DFT results

formula; system; functional; remark; d_avg of the bonds involved in the stretching mode [Å]
hydroxylated α-cristobalite SiO2(101) (single silanols, 4.9 OH/nm²); band of the symmetric C-H stretch of CH2 bonded to C and Ru (2 modes per cell) at the reacting site after the step O-H* + Ru(EtCp)(dmpd) → O-Ru(dmpd)* + EtCpH (dmpd = 2,4-dimethylpentadienyl), 1.6 nm² per periodic cell; GGA-PBEsol; the product may have lower forms; 1.100